tetragonal triuranium silicide; DFT (r2SCAN); magnetic moment 0.40 μB per atom
orthorhombic Ba2CdAs2 (barium cadmium arsenide) (space group Ibam); DFT (r2SCAN); magnetic moment 0.00 μB per atom
tetragonal ordered SrZr0.5Ti0.5N2 (space group P4/nmm); HSEsol; magnetic moment 0.00 μB per atom
trigonal Bi3Zr2Te4 (bismuth zirconium telluride) (space group P-3); r2SCAN+rVV10; magnetic moment 0.00 μB per atom
triclinic Zn2V3AsO12 (space group P1); DFT (r2SCAN); magnetic moment 0.00 μB per atom
triclinic SnV9O25 (tin vanadium oxide) (space group P-1); r2SCAN+U (remark: the magnetic order is undecided); magnetic moment 0.03 μB per atom
antifluorite rubidium selenide; r2SCAN+rVV10; magnetic moment 0.00 μB per atom
tetragonal CaAlSi (calcium aluminum silicide) (space group I4_1md); DFT (r2SCAN); magnetic moment 0.00 μB per atom
Bi2Mg14Th2O21 (space group C2/m); r2SCAN+U; magnetic moment 0.00 μB per atom
Pr4Y3Ni3 (space group P63mc); DFT (r2SCAN) (remark: 4f moments left out); magnetic moment 0.00 μB per atom
trigonal Zr5Hg4C4 (zirconium mercury carbide) (space group P-3m1); DFT (r2SCAN); magnetic moment 0.00 μB per atom
c-hafnium(IV) nitride; hybrid DFT (HSE06); magnetic moment 0.00 μB per atom
Ba2CuMgO2SeF (space group P4/nmm); HSE06+D3; magnetic moment 0.00 μB per atom
orthorhombic AcCdSbSe (space group Pmmn); r2SCAN+rVV10; magnetic moment 0.00 μB per atom
monoclinic CsCu2PaS4 (cesium copper protactinium sulfide) (space group C2/m); hybrid DFT (HSE06); magnetic moment 0.00 μB per atom
tetragonal BaIr2Si2 (barium iridium silicide) (space group I4/mmm); DFT (r2SCAN); magnetic moment 0.00 μB per atom
tetragonal Cs4Rb2MgV2PoO8 (space group I-4); DFT (r2SCAN); magnetic moment 0.00 μB per atom
monoclinic ZnTi2O4F2 (space group C2); DFT (r2SCAN); magnetic moment 0.00 μB per atom
trigonal Rh-Sn compound RhSn4 (space group P3_121); DFT (r2SCAN); magnetic moment 0.00 μB per atom
hexagonal MgCrN2 (magnesium chromium nitride) (space group P6_3/mmc); DFT (r2SCAN); magnetic moment 0.00 μB per atom
FeGe (space group Immm); DFT (r2SCAN); magnetic moment 0.00 μB per atom; vs experiment: FeGe (B20, P213): saturation moment per atom = 0.5 μB (bulk, field-saturated helimagnet)
rhombohedral Ru-Pt compound Ru3Pt (space group R-3m); DFT (r2SCAN); magnetic moment 0.00 μB per atom
W2O3 (space group R-3c); r2SCAN+U; magnetic moment 0.00 μB per atom
rhombohedral Sc6UO12 (scandium uranium oxide) (space group R-3); DFT (r2SCAN); magnetic moment 0.00 μB per atom
rhombohedral Rb2Y3BO4N2 (space group R-3m); DFT (r2SCAN); magnetic moment 0.00 μB per atom
orthorhombic CdThSe3 (cadmium thorium selenide) (space group Cmcm); r2SCAN+rVV10; magnetic moment 0.00 μB per atom
monoclinic Zr7TiNi8CAs7 (space group Pm); DFT-PBEsol; magnetic moment 0.00 μB per atom
rhombohedral Sn2TeBr2 (space group R-3m); rev-vdW-DF2; magnetic moment 0.00 μB per atom
monoclinic trivanadium tetrasulfide (V3S4) (space group C2/m); DFT (r2SCAN); magnetic moment 0.00 μB per atom
rhombohedral NbRe2C2 (niobium rhenium carbide) (space group R-3m); DFT (r2SCAN); magnetic moment 0.00 μB per atom
Ti5GeC2N2 (space group P63/mmc); DFT (r2SCAN); magnetic moment 0.00 μB per atom
tetragonal Ba2SrTi2O7 (barium strontium titanium oxide) (space group P4/nmm); DFT (r2SCAN); magnetic moment 0.00 μB per atom